Simulation summary

V3Ga (Fm-3m) by r2SCAN -> maximum integrated spin magnetization within an atomic sphere 1.84 μ_B
La₂Co₅Ga₄ (#69) by r2SCAN -> Co–Ga nearest-neighbor distance 2.38 Å, La–Ga nearest-neighbor distance 3.15 Å
CrNi₃Sb₄ (#164), Mössbauer signal from 121Sb nuclei by r2SCAN -> ⟨δ⟩ relative to InSb 0.53 mm/s
Ag₂TaF₈ (#12) by r2SCAN+rVV10 -> average Bader volume of Ag 16.9 Å^3, average Bader volume of Ta 8.6 Å^3, average Bader volume of F 14.4 Å^3